formula & space group & system & experimental value & method & remark & specific surface energy [J m⁻²] \\
\hline
TiSnO$_4$ (titanium tin oxide) & Cmmm & (010) slab, 10.1 Å thick & - & DFT (PBE) & - & 0.72 \\
magnesium oxide & Fm-3m & (001) slab, 10.4 Å thick & surface energy 1.2 J/m² (rock-salt, (001) face) & SevenNet-l3i5+D3(BJ) (machine-learned potential) & - & 1.36 \\
TaW & Cmmm & (100) surface, 8.0 Å film & - & r2SCAN meta-GGA & - & 3.65 \\
Ni2SiGe & Pmc21 & (110) surface, 8.7 Å film & - & PET-OMat-S (machine-learned potential) & - & 1.22 \\
strontium magnesium tungstate & I4/m & (100) slab, 5.5 Å thick & - & r2SCAN meta-GGA & - & 1.26 \\
B1 lead telluride & - & (001) slab, 16.4 Å thick & - & DFT-LDA & doubtful: it includes the strain energy of another functional's geometry & 0.30 \\
MnP-type nickel monosilicide & - & (001) slab, 13.7 Å thick & - & MACE-MPA-0 (machine-learned potential) & - & 1.89 \\
SrMgSeTe & R3m & (11-20) slab, 4.3 Å thick & - & MACE-MPA-0 (machine-learned potential) & - & 0.36 \\
tin disulfide & I-42d & (110) slab, 7.8 Å thick & - & DFT (PBEsol) & - & 0.60 \\
Hf2ZrCN2 & P-3m1 & (10-10) surface, 5.6 Å film & - & r2SCAN meta-GGA & doubtful: it includes the strain energy of another functional's geometry & 2.87 \\
strontium disilicide & P-3m1 & (11-20) slab, 5.9 Å thick & - & DFT (PBEsol) & - & 0.78 \\
LiI & Fm-3m & (110) surface, 8.4 Å film & - & RPBE & doubtful: it includes the strain energy of another functional's geometry & 0.08 \\
WIrO$_4$ (tungsten iridium oxide) & P-42$_1$m & (100) slab, 6.9 Å thick & - & DFT-LDA & doubtful: it includes the strain energy of another functional's geometry & 1.68 \\
CsCl-type LiAg & - & (110) slab, 4.4 Å thick & - & PBE+D3 & doubtful: it includes the strain energy of another functional's geometry & 1.04 \\
ordered Sn$_{0.5}$Ge$_{0.5}$Te & Cm & (010) slab, 8.6 Å thick & - & r2SCAN meta-GGA & - & 0.23 \\
WSiC$_2$ & Pmn2$_1$ & (010) slab, 13.3 Å thick & - & r2SCAN meta-GGA & doubtful: it includes the strain energy of another functional's geometry & 2.92 \\
TiNiSi$_2$ (titanium nickel silicide) & Pmmn & (001) slab, 9.7 Å thick & - & DFT (PBEsol) & - & 1.38 \\
TiCrSb2 & P-3m1 & (11-20) surface, 4.0 Å film & - & PET-OMat-S (machine-learned potential) & - & 0.79 \\
beta-iron tetraphosphide & - & (001) slab, 8.2 Å thick & - & SevenNet-0 (machine-learned potential) & - & 0.34 \\
ordered Zn$_{0.5}$Cd$_{0.5}$O & P4/mmm & (110) slab, 9.0 Å thick & - & r2SCAN+D4 & - & 0.74 \\
WPb$_2$ intermetallic & P6$_2$22 & (0001) slab, 10.1 Å thick & - & PET-MAD-S 1.6 (machine-learned potential) & - & 0.48 \\
Cd3SSeTe & P3m1 & (11-20) surface, 8.8 Å film & - & PBEsol+D3(BJ) & doubtful: it includes the strain energy of another functional's geometry & 0.47 \\
tantalum pentoxide & Cmmm & (010) slab, 19.7 Å thick & - & LAK & doubtful: it includes the strain energy of another functional's geometry & 0.76 \\
ordered TaAs$_{0.5}$P$_{0.5}$ & Imm2 & (010) slab, 5.1 Å thick & - & DFT (PBE) & doubtful: it includes the strain energy of another functional's geometry & 2.70 \\
ZrGa3 & I4/mmm & (100) surface, 7.7 Å film & - & SevenNet-0 (machine-learned potential) & - & 1.19 \\
ordered Ga$_{0.2}$Al$_{0.8}$Sb & Imm2 & (100) slab, 8.7 Å thick & - & r2SCAN+D4 & doubtful: it includes the strain energy of another functional's geometry & 0.72 \\
CoNiSi$_4$ (cobalt nickel silicide) & P4/mmm & (101) slab, 9.2 Å thick & - & SevenNet-0 (machine-learned potential) & - & 0.89 \\
delta′-niobium nitride & P6$_3$/mmc & (10-10) slab, 5.1 Å thick & - & DFT (PBEsol) & - & 2.48 \\
CoCuGaAs (cobalt copper gallium arsenide) & Pmn2$_1$ & (010) slab, 5.8 Å thick & - & r2SCAN meta-GGA & - & 1.69 \\
Pt2Mo-type VNi$_2$ & - & (001) slab, 11.3 Å thick & - & r2SCAN meta-GGA & doubtful: it includes the strain energy of another functional's geometry & 2.99 \\
rock-salt zirconium nitride & Fm-3m & (001) slab, 4.6 Å thick & - & DFT (PBE) & doubtful: it includes the strain energy of another functional's geometry & 1.36 \\
ordered Mg$_{0.5}$Zn$_{0.5}$O & R-3m & (11-20) slab, 7.5 Å thick & - & r2SCAN+D3(BJ)-ATM & - & 2.30 \\